Q: What does r2SCAN+rVV10 give for Cr₂S₂BrCl (P3m1)?
A: The ρ is 3.85 g/cm^3, the formation energy with respect to competing phases is 32 meV atom⁻¹ and the cohesive energy per atom is 3.89 eV atom⁻¹.

Q: What does r2SCAN+rVV10 give for LiCuO₂ (P3m1)?
A: The ρ is 4.63 g/cm^3, the formation energy with respect to competing phases is 74 meV atom⁻¹ and the cohesive energy per atom is 4.11 eV atom⁻¹.

Q: What does DFT-r2SCAN give for MnB2 (Pbam)?
A: The ρ is 4.99 g/cm^3, the cohesive energy per atom is 5.37 eV atom⁻¹ and the total density of states (TDOS) at EF is 0.129 per eV per atom.
In the lab, MnB2 (P6/mmm) shows a density of 5.344 g/cm³ (X-ray).

Task: estimate the DFT-r2SCAN result for LaRh (Cmcm).
Answer: ρ 8.50 g/cm^3, cohesive energy per atom 5.45 eV atom⁻¹ and total density of states (TDOS) at EF 0.342 per eV per atom

Task: estimate the r2SCAN+D4 result for C₄N₄S₄ (P1̄).
Answer: ρ 2.25 g/cm^3 and total density of states (TDOS) at EF 0.296 per eV per atom

Task: estimate the r2SCAN+U result for CsCrF3 (C2/c).
Answer: ρ 4.10 g/cm^3

Q: What does DFT-r2SCAN give for ThFe₃Co₂ (P6/mmm)?
A: The ρ is 9.53 g/cm^3, the formation energy with respect to competing phases is 120 meV atom⁻¹, the cohesive energy per atom is 4.94 eV atom⁻¹ and the total density of states (TDOS) at EF is 0.71 per eV per atom.

Q: What does DFT-r2SCAN give for La₂MgO₄ (P4₂/ncm)?
A: The ρ is 6.30 g/cm^3, the formation energy with respect to competing phases is 33 meV atom⁻¹ and the cohesive energy per atom is 6.44 eV atom⁻¹.

Task: estimate the DFT-r2SCAN result for BaZn(CN)₄ (P2/c).
Answer: ρ 2.54 g/cm^3, formation energy with respect to competing phases 316 meV atom⁻¹ and cohesive energy per atom 5.46 eV atom⁻¹

Task: estimate the r2SCAN+rVV10 result for LiMg5NiMnO8 (Immm).
Answer: ρ 4.24 g/cm^3, formation energy with respect to competing phases 36 meV atom⁻¹ and cohesive energy per atom 5.20 eV atom⁻¹

Q: What does DFT-r2SCAN give for Y₂Co₈Ni₉ (R3̄m)?
A: The ρ is 8.29 g/cm^3, the formation energy with respect to competing phases is 56 meV atom⁻¹, the cohesive energy per atom is 4.75 eV atom⁻¹ and the total density of states (TDOS) at EF is 0.75 per eV per atom.

Q: What does DFT-r2SCAN give for Ta₃C₂N (R3̄m)?
A: The ρ is 14.72 g/cm^3, the formation energy with respect to competing phases is 42 meV atom⁻¹, the cohesive energy per atom is 8.18 eV atom⁻¹ and the total density of states (TDOS) at EF is 0.27 per eV per atom.

Task: estimate the r2SCAN+U result for Sr2MnOF5 (C2/m).
Answer: ρ 4.93 g/cm^3

Q: What does r2SCAN+U give for columbite TiO₂ (NSP calculation)?
A: The ρ is 4.31 g/cm^3.
In the lab, TiO2 (columbite TiO2-II, Pbcn) shows a density of 4.33 g/cm³.

Task: estimate the DFT-PBE result for Y₃BiTe₆ (Pm).
Answer: ρ 5.62 g/cm^3, formation energy with respect to competing phases 42 meV atom⁻¹ and cohesive energy per atom 4.06 eV atom⁻¹

Task: estimate the r2SCAN+rVV10 result for NaLiTeO₄ (P2/c).
Answer: ρ 4.38 g/cm^3, formation energy with respect to competing phases 41 meV atom⁻¹ and cohesive energy per atom 4.00 eV atom⁻¹

Task: estimate the DFT-r2SCAN result for Mn₄FeIr (P4/mmm).
Answer: ρ 9.61 g/cm^3, formation energy with respect to competing phases 77 meV atom⁻¹, cohesive energy per atom 4.28 eV atom⁻¹ and total density of states (TDOS) at EF 0.44 per eV per atom

Task: estimate the r2SCAN+U+rVV10 result for Li₂MnCl₅ (C2/m).
Answer: ρ 2.51 g/cm^3 and formation energy with respect to competing phases 30 meV atom⁻¹

Q: What does r2SCAN+rVV10 give for Na₂Ca₃Sb₄ (P2₁)?
A: The ρ is 4.07 g/cm^3, the formation energy with respect to competing phases is 6 meV atom⁻¹ and the cohesive energy per atom is 3.14 eV atom⁻¹.

Q: What does r2SCAN+D4 give for Hg₂P₂Se₆ (C2/c)?
A: The ρ is 6.03 g/cm^3 and the formation energy with respect to competing phases is -31 meV atom⁻¹.
In experiments on it, the density is 6.15 g/cm³ (monoclinic, calculated from X-ray cell).

Q: What does r2SCAN+U give for Rb3LiFeMoO8 (P3m1)?
A: The ρ is 3.73 g/cm^3 and the formation energy with respect to competing phases is 91 meV atom⁻¹.

Q: What does r2SCAN+rVV10 give for RbBePO4 (P63)?
A: The ρ is 3.49 g/cm^3, the formation energy with respect to competing phases is 28 meV atom⁻¹ and the cohesive energy per atom is 5.52 eV atom⁻¹.

Q: What does r2SCAN+U give for CoPtO₃ (Fdd2)?
A: The ρ is 8.48 g/cm^3 and the formation energy with respect to competing phases is 153 meV atom⁻¹.

Task: estimate the DFT-PBE result for Li3BN2 (P42/mnm).
Answer: ρ 1.75 g/cm^3, formation energy with respect to competing phases -166 meV atom⁻¹ and cohesive energy per atom 4.44 eV atom⁻¹
Experiment gives Li3BN2 (α, tetragonal, P42212) a density of 1.75 g/cm³ (experimental density).